Computed values

| formula | symmetry | system | method | remark | result |
|---|---|---|---|---|---|
| fluorinated monoclinic HfO2(-111), with 18.3 F per nm² | - | reaction Hf(CF3COO)2* + 2 F* → Hf vacancy + HfF2(CF3COO)2(g) at a top Hf atom (originally bonded to 6 F; already out on the surface, 6.3 Å from its lattice site), in a rebuilt form of the surface, 1.31 nm² cell | RPBE//r²SCAN+rVV10 | not checked against measurements; the surface has many rebuilt forms, and lower ones may exist; the surface is metastable, as it has a lower form | desorption energy of the etch product 0.51 eV |
| fluorinated beta-Ga2O3(010), 11.6 F/nm² | - | ligand transfer F* + SiCl(CH3)3 → Cl* + SiF(CH3)3, which hands Cl to a top Ga atom (originally bonded to 3 F and 2 O), surface area of 1.37 nm² per cell | RPBE//r²SCAN+rVV10 | r2SCAN+rVV10 missed its lab check on barriers; a more strongly bound state lies off this path; the surface is metastable, as it has a lower form | overall barrier (largest rise from any state to a later one, desorption included) 0.86 eV |
| 6-layer stack of BN in Ab Bc Ca Bc Ca Bc stacking | - | stacking sequence read from the bottom up, capital letters denote anions | HSE06 on r²SCAN+rVV10 geometries | not checked against measurements | calculated band gap 5.51 eV |
| tungsten | Im-3m | ordered alloy with selenium at a site fraction x = 1/16 on the tungsten sublattice, neutral W15Se supercell, space group Pm-3m, uniaxial tension along [100], transverse stresses relaxed | r²SCAN | - | volume change (at 1% tensile strain) 0.4 %; volume change (at 2.5% tensile strain) 1.0 %; volume change (at 5% tensile strain) 1.9 %; volume change (at 7.5% tensile strain) 2.7 %; volume change (at 10% tensile strain) 3.5 %; volume change (at 12.5% tensile strain) 4.0 % |
| Mg adatom defect in free-standing monolayer MoTe2 (2H phase) | - | - | r²SCAN+rVV10 | the carrier is lower when delocalised; such values missed their lab check | transition level above valence band (0/-1) 1.45 eV; transition level below conduction band (0/-1) -0.27 eV; transition level relative to the vacuum level (0/-1) -3.63 eV |
| amorphous GaZnO_x (Ga/Zn = 5/1) | - | O atom (bonded to 2 Ga and 1 Zn at 1.82 to 2.00 Å), no defects, quench #7 | r²SCAN | such values missed their lab check; a learned potential made the glass | quadrupole coupling C_Q of ¹⁷O 5.74 MHz; field-gradient asymmetry η 0.26 |
| inward diffusive transport of O at the mixed Al–Ru termination of RuAl(110) | - | most weakly bound O adatom at a coverage of 10.5 atoms/nm² (8 per cell), the rest remaining adsorbed, from its most stable surface site to its most stable subsurface site within 2.15 Å of the surface | rev-vdW-DF2 + harmonic transition-state theory | not checked against measurements; the saddle leads to a state with another adatom moved | log10 of the rate constant in s⁻¹ (200 °C) 0.4; log10 of the rate constant in s⁻¹ (300 °C) 2.6; log10 of the rate constant in s⁻¹ (400 °C) 4.1 |
| hexagonal gallium nitride | - | beryllium–vacancy defect pair (BeGa–VGa), lowest-energy configuration for each charge state | HSE | not checked against measurements | lowest principal value of the elastic dipole (positive if it expands the crystal) (charge -2, Fermi level at the valence band top) -7.1 eV; middle principal value of the elastic dipole (positive if it expands the crystal) (charge -2, Fermi level at the valence band top) -3.9 eV; highest principal value of the elastic dipole (positive if it expands the crystal) (charge -2, Fermi level at the valence band top) -0.6 eV |